cubic zirconium dioxide | GW (G₀W₀@PBE) | calculated band gap 4.70 eV; vs measured: band gap 5.8 eV (cubic fluorite, indirect)
CdI2-type hafnium diselenide | PBE+D3(BJ) (remark: doubtful) | volume 24.3 Å³/atom